First-principles data

[ωB97M-V/C-PCM//B3LYP-D4] hydrolytic cleavage of the silicon–oxygen bond of the SiO2 model compound SiF3-OSiH3 by H3O⁺ in aqueous acid, +1 explicit H2O, [etchant] = 1 M, associative route (remark: this method missed its lab check; a structure keeps a stray imaginary mode; with so few waters the separated reactants lie too high, so the etchant seems too reactive): Gibbs free energy of the second intermediate (adduct) relative to the separated reactants at 25 °C = 83.4 kJ mol⁻¹
[PBE0-D3(BJ)/SMD//B3LYP-D4] the aqueous cleavage of the Si-O bond of Si(OH)3-OSiH3 (a cluster model of SiO2) by HF with H3PO4, 3 further explicit waters, etchant at 1 mol/L, its parts already together, associative path (remark: this method missed its lab check): Gibbs free energy of the second intermediate (adduct) relative to the separated reactants at 25 °C = 29.5 kJ mol⁻¹